DFT results

| Formula | Symmetry | Theory | Density [g/cm³] |
|---|---|---|---|
| Ag2 As1 Mn1 S4 | I-4, tetragonal | r²SCAN | 4.35 |
| B1 Ba1 Rh4 | P6/mmm, hexagonal | r²SCAN | 9.50 |
| Ba2 Bi4 Pt3 Rh1 | P-4m2, tetragonal | r²SCAN+rVV10 | 11.6 |
| Ag1 Au4 Ge1 | Amm2, orthorhombic | r²SCAN | 15.2 |